First-principles data

According to r²SCAN, Al₇La (Fm3̄m) has an ε2^inter(3 eV) of 14 and an ε2^inter(5 eV) of 4.0.